| crystal | symmetry | theory | net magnetic moment μ [μ_B/atom] | measured |
|---|---|---|---|---|
| orthorhombic LuFeO3 | - | r2SCAN | 0.00 | saturation moment per atom = 0.0108 μB (orthoferrite, in a saturating field, weak ferromagnetic moment of canted antiferromagnet) |
| Sr2Al2SiO7 | P21 | r2SCAN | 0.00 | - |
| K2Ti4O9 | C2/m | r2SCAN | 0.00 | - |
| CsCuMnS2 | I-4m2 | PBE | 0.00 | - |
| Pb2YF7 | I4 | r2SCANh | 0.00 | - |
| KNaCrO4 | Imma | r2SCAN+U | 0.00 | - |
| ScHf3AuZn | P4mm | r2SCAN | 0.00 | - |
| LiSiBO4 | Pc | PBE | 0.00 | - |